DFT results

crystal & symmetry & system & theory & remark & A_iso(¹³C) [MHz] & ¹³C anisotropic hyperfine parameter b (A∥ = a + 2b) [MHz] \\
\hline
diamond (C) & - & Cr substitutional (Cr_C), charge 0, spin 1, about Td symmetry, nucleus: C with 4 C at 1.54 to 1.55 Å, 4.38 Å from the atom with the most spin, mean of 12 alike & r2SCAN on HSE06 geometries & in a test radical the isotropic part was over 25% off the all-electron value & 0.33 & 0.22 \\
3C-SiC & #216 & Si-site Mg (Mg_Si), 3C polytype, charge -1, spin 1/2, about C3v symmetry, nucleus: C with 3 Si at 1.86 Å and 1 Mg at 2.20 Å, with the most spin & r2SCAN on HSE06 geometries & in a test radical the isotropic part was over 25% off the all-electron value & 85.2 & 51.4 \\